Within LDA, orthorhombic TiRuSb2O8 (space group Amm2, no. 38) is found to have a density of states within about 0.4 eV of the Fermi energy of 0.400 states/eV per atom.
NbWCo10 (space group P312) (at 4.5 GPa) was studied in optPBE-vdW, where its density of states within about 0.4 eV of the Fermi energy equals 1.364 states/eV per atom, its electron spin polarization in an energy window around E_F equals -30.23 % and its maximum atom-resolved spin moment equals 1.072 Bohr magnetons.